DFT results

## amorphous InGaZnO₄ cooled from the melt at 3 K/ps, Zn atom (bonded to 4 O at 1.95 to 2.05 Å), defect-free, melt-quenched sample 7
r²SCAN results
remark: such values missed their lab check; a learned potential made the glass; the sign means little, as η is near 1
⁶⁷Zn quadrupole coupling constant (C_Q): -18.8 MHz
asymmetry parameter η of the electric field gradient tensor: 0.96

## amorphous In-Ga-Zn oxide (In:Ga:Zn = 1:1:4), Zn atom (bonded to 5 O at 2.06 to 2.18 Å), defect-free, quenched sample 2
LAK on r²SCAN geometries results
remark: such values missed their lab check; a learned potential made the glass
⁶⁷Zn quadrupole coupling constant (C_Q): -6.6 MHz

## a-InGaZnO (In:Ga:Zn = 1:1:2), Zn atom (bonded to 5 O; to 4 O without the defect; 2.92 Å from the defect) at interstitial H (charge +1; as a hydroxyl; nearest metals Zn at 2.5 Å, Zn at 2.6 Å, Zn at 2.6 Å, Zn at 2.9 Å and Zn at 3.0 Å)
HSE06 on r²SCAN geometries results
remark: such values missed their lab check; a learned potential made the glass; includes a lasting rearrangement of the glass
⁶⁷Zn quadrupole coupling constant (C_Q): -19.9 MHz

## amorphous ternary oxide containing indium and zinc in a mole ratio of 1 to 3, Zn atom (bonded to 4 O; 3.62 Å from the defect) at an O vacancy holding two H (charge 0; as two H on metals; the missing O was bonded to 3 In and 1 Zn; nearest metals In at 2.1 Å, Zn at 2.1 Å, In at 2.2 Å, In at 2.6 Å and Zn at 2.9 Å)
r²SCAN results
remark: such values missed their lab check; a learned potential made the glass
⁶⁷Zn quadrupole coupling constant (C_Q): -17.9 MHz
asymmetry parameter η of the electric field gradient tensor: 0.56

## a-InGaZnO (In:Ga:Zn = 2:1:1), Zn atom (bonded to 3 O and 1 H; to 5 O without the defect; 1.88 Å from the defect) at an O vacancy holding two H (charge 0; as two H on metals; the missing O was bonded to 2 Ga and 1 Zn; nearest metals Ga at 1.9 Å, Zn at 1.9 Å, Ga at 2.2 Å, Ga at 2.8 Å and In at 3.6 Å)
HSE06 on r²SCAN geometries results
remark: such values missed their lab check; a learned potential made the glass; includes a lasting rearrangement of the glass; the sign means little, as η is near 1
⁶⁷Zn quadrupole coupling constant (C_Q): -34.1 MHz

## amorphous In-Ga-Zn oxide (In:Ga:Zn = 1:3:6), Zn atom (bonded to 4 O; 3.68 Å from the defect) at interstitial H (charge +1; as a hydroxyl; nearest metals Zn at 2.4 Å, Ga at 2.5 Å, Zn at 2.6 Å, Zn at 2.8 Å and Zn at 2.9 Å)
LAK on r²SCAN geometries results
remark: such values missed their lab check; a learned potential made the glass; the sign means little, as η is near 1
⁶⁷Zn quadrupole coupling constant (C_Q): 24.8 MHz

## amorphous In-Zn oxide (In:Zn = 1:5), Zn atom (bonded to 4 O; 3.61 Å from the defect) at interstitial H (charge -1; as H on metal; nearest metals Zn at 1.6 Å, Zn at 1.7 Å, Zn at 2.7 Å, Zn at 2.8 Å and In at 2.8 Å)
HSE06 on r²SCAN geometries results
remark: such values missed their lab check; a learned potential made the glass; usually not the lowest form at this charge
⁶⁷Zn quadrupole coupling constant (C_Q): 25.3 MHz

## a-InGaZnO (In:Ga:Zn = 5:1:6), Zn atom (bonded to 4 O; 3.79 Å from the defect) at interstitial H (charge -1; as H on metal; nearest metals In at 2.1 Å, In at 2.2 Å, In at 2.2 Å, In at 2.9 Å and Zn at 2.9 Å)
HSE06 on r²SCAN geometries results
remark: such values missed their lab check; a learned potential made the glass; usually not the lowest form at this charge
⁶⁷Zn quadrupole coupling constant (C_Q): 17.1 MHz

## amorphous In-Ga-Zn oxide (In:Ga:Zn = 5:1:3), Zn atom (bonded to 4 O; 3.25 Å from the defect) at an O vacancy holding two H (charge +2; as one H on metal and a hydroxyl; the missing O was bonded to 2 In and 1 Zn; nearest metals In at 2.0 Å, In at 2.1 Å, Zn at 2.3 Å, In at 3.2 Å and Zn at 3.3 Å)
r²SCAN results
remark: such values missed their lab check; a learned potential made the glass
⁶⁷Zn quadrupole coupling constant (C_Q): -17.8 MHz
asymmetry parameter η of the electric field gradient tensor: 0.57

## a-InGaZnO (In:Ga:Zn = 1:3:2), Zn atom (bonded to 4 O; 3.57 Å from the defect) at an O vacancy holding one H (charge +1; as H on metal; the missing O was bonded to 2 Ga and 1 Zn; nearest metals Ga at 1.9 Å, Zn at 1.9 Å, Ga at 2.4 Å, Ga at 3.7 Å and Zn at 3.9 Å)
r²SCAN results
remark: such values missed their lab check; a learned potential made the glass
⁶⁷Zn quadrupole coupling constant (C_Q): -14.8 MHz
asymmetry parameter η of the electric field gradient tensor: 0.73

## amorphous In-Ga-Zn oxide (In:Ga:Zn = 1:2:1), Zn atom (bonded to 5 O at 1.97 to 2.28 Å), defect-free, quenched sample 2
r²SCAN with semicore states results
remark: such values missed their lab check; a learned potential made the glass
⁶⁷Zn quadrupole coupling constant (C_Q): 21.7 MHz

## amorphous Ga-Zn oxide (Ga:Zn = 1:5), Zn atom (bonded to 4 O; 3.84 Å from the defect) (the higher in coupling of 2 such) at an O vacancy holding two H (charge +2; as one H on metal and a hydroxyl; the missing O was bonded to 4 Zn; nearest metals Zn at 2.1 Å, Zn at 2.2 Å, Zn at 2.3 Å, Zn at 2.8 Å and Zn at 3.7 Å)
HSE06 on r²SCAN geometries results
remark: such values missed their lab check; a learned potential made the glass; the sign means little, as η is near 1
⁶⁷Zn quadrupole coupling constant (C_Q): 30.5 MHz

## amorphous In-Zn oxide (In:Zn = 1:1), Zn atom (bonded to 3 O; to 4 O without the defect; 3.63 Å from the defect) at an O vacancy holding one H (charge -1; as H on metal; the missing O was bonded to 2 In and 1 Zn; nearest metals In at 1.9 Å, Zn at 2.1 Å, In at 2.2 Å, In at 3.2 Å and Zn at 3.6 Å)
HSE06 on r²SCAN geometries results
remark: such values missed their lab check; a learned potential made the glass; the structure isn't a minimum in HSE06; it may ionize in a larger cell; metals trap two of the electrons, and in HSE06 such forms are almost never as stable as charge +1
⁶⁷Zn quadrupole coupling constant (C_Q): -24.3 MHz

## a-InGaZnO (In:Ga:Zn = 4:1:1), Zn atom (bonded to 4 O; 2.54 Å from the defect) at an O vacancy holding one H (charge -1; as H on metal; the missing O was bonded to 2 In, 1 Ga and 1 Zn; nearest metals Zn at 1.8 Å, In at 1.8 Å, Zn at 2.5 Å, In at 2.7 Å and In at 3.5 Å)
HSE06 on r²SCAN geometries results
remark: such values missed their lab check; a learned potential made the glass; it may ionize in a larger cell; metals trap two of the electrons, and in HSE06 such forms are almost never as stable as charge +1
⁶⁷Zn quadrupole coupling constant (C_Q): 43.8 MHz

## a-InGaZnO (In:Ga:Zn = 4:2:3), Zn atom (bonded to 4 O at 1.92 to 2.15 Å), defect-free, melt-quenched sample 4
r²SCAN with semicore states results
remark: such values missed their lab check; a learned potential made the glass
⁶⁷Zn quadrupole coupling constant (C_Q): -27.9 MHz

## a-InGaZnO (In:Ga:Zn = 3:1:2), Zn atom (bonded to 3 O; to 4 O without the defect; 1.70 Å from the defect) at an O vacancy (charge 0; the missing O was bonded to 2 In and 2 Zn; nearest metals Zn at 1.7 Å, In at 2.0 Å, Zn at 2.3 Å, In at 2.5 Å and In at 3.2 Å)
HSE06 on r²SCAN geometries results
remark: such values missed their lab check; a learned potential made the glass; it may ionize in a larger cell
⁶⁷Zn quadrupole coupling constant (C_Q): 20.2 MHz